Sr2SBr2 (space group No. 186) was studied in r2SCAN, where its density equals 3.61 g/cm³, its energy above competing phases equals 36 meV/atom and its cohesive energy equals 4.24 eV/atom.
Within r2SCAN, TaMoN (space group No. 129) is found to have an energy of formation of -0.89 eV/atom.
K6HgCl8 (space group No. 225) was studied in r²SCAN+rVV10, where its density equals 2.53 g/cm³, its energy above competing phases equals 19 meV/atom and its cohesive energy equals 3.11 eV/atom.
Within r²SCANh, RuPb2H6 (space group No. 225) is found to have a calculated band gap of 2.22 eV.
LiB6 (space group No. 65) was studied in PBE, where its volume equals 7.4 Å³/atom.
MnFeRu6 (space group Cmcm) was studied in PBEsol, where its net moment equals 0.00 μB/atom.
Cs3Li2F5 (space group Amm2) was studied in r2SCAN, where its volume equals 20.9 Å³/atom.
Within HSE06, RbCuHgF6 (space group No. 216) is found to have an energy of formation of -1.83 eV/atom.
Within PBE, Bi2O3 (space group Cmc21) is found to have a density of 9.09 g/cm³, an energy above competing phases of 98 meV/atom and a cohesive energy of 3.98 eV/atom. In experiments on Bi2O3 (P21/c), the density is 9.33 g/cm³ (296.45 K) and the cohesive energy is 1735.6 kJ/mol (298.15 K, enthalpy of atomisation at 298 K).
BaAgF4 (space group No. 140) was studied in HSE06, where its calculated least direct gap equals 3.19 eV.
CsLiTl2Cl6 (space group No. 216) was studied in rev-vdW-DF2, where its energy of formation equals -1.42 eV/atom.
Mn2OCl2 (space group Fdd2) was studied in HSE06, where its largest atomic moment equals 4.08 μB, its magnetisation equals 0.00 T and its lead of parallel spins over the best other order equals -72 meV per magnetic atom.
Within r²SCAN+U, Na4FeO5 (space group No. 79) is found to have a volume of 12.1 Å³/atom.
Within r2SCAN, CsCrO3F (space group No. 9) is found to have an energy of formation of -2.21 eV/atom.
Within r2SCAN, NaFeS2 (space group No. 1) is found to have a density of 2.66 g/cm³, an energy above competing phases of 65 meV/atom and a cohesive energy of 3.75 eV/atom.
Within r2SCAN, ErZnF5 (space group No. 15) (remark: 4f moments left out) is found to have a net moment of 0.00 μB/atom.
Ni3Co3O8 (space group No. 166) was studied in r²SCAN+U, where its largest atomic moment equals 2.60 μB, its magnetisation equals 0.26 T, its size of the spin polarisation at Fermi level equals 100 % and its lead of parallel spins over the best other order equals -63 meV per magnetic atom.
Sr2Fe6O11 (space group No. 1) was studied in r²SCAN+U, where its calculated band gap equals 2.37 eV.
AgTaO3 (space group No. 148) was studied in PBEsol, where its density equals 8.39 g/cm³. Measurements on AgTaO3 (perovskite type) find a density of 9.244 g/cm³ (X-ray cell volume).
Within r2SCAN, LiCo2VS4 (space group No. 42) is found to have a net moment of 0.00 μB/atom.
Within r²SCAN+rVV10, YNbN2I2 (space group C2/m) is found to have a volume of 24.9 Å³/atom.
Within PBE, TaWB2 (space group Amm2) is found to have a net moment of 0.00 μB/atom.
Within r2SCAN, ThMn2Ge2 (space group No. 139) is found to have a net moment of 0.00 μB/atom.
Within r2SCAN, La2NiPtO6 (space group No. 148) is found to have a calculated band gap of 1.86 eV.
Within r2SCAN, ThTaN2 (space group No. 62) is found to have a net moment of 0.00 μB/atom.
Within r²SCAN+U fit to orders, Monte Carlo, Cr2O(PO4) (space group C2/c) (transition: Néel) is found to have a Néel temperature by the fit to orders of 143 K.
NaBO2 (space group No. 167) was studied in HSE06, where its calculated least direct gap equals 5.91 eV and its density equals 2.48 g/cm³. As measured, it has a density of 2464 kg/m³ (298 K).
Within r2SCAN, Fe2NiBe4Si2 (space group I4/mmm) is found to have a net moment of 0.00 μB/atom.
Within r2SCAN, LiScSi (space group No. 216) is found to have a calculated band gap of 0.86 eV.
Within PET-MAD, harmonic (on a structure that the potential relaxed and DFT didn't), SiHIF2 (space group No. 4) is found to have a lowest optical phonon at Γ (negative if imaginary) by a learned potential of 26 cm⁻¹, a highest phonon at Γ without the LO shift by a learned potential of 2323 cm⁻¹, a lowest phonon among the waves that double the cell (negative if imaginary) by a learned potential of -18 cm⁻¹, a most imaginary phonon (negative, or 0 if there is none) by a learned potential of -18 cm⁻¹ and a top of the phonon spectrum by a learned potential of 2324 cm⁻¹.
CaO3(BrO3) (space group No. 11) was studied in HSE06, where its calculated least direct gap equals 3.33 eV.
Within r²SCAN+rVV10, Na2Mn3O7 (space group No. 2) is found to have a bulk modulus of 95 GPa.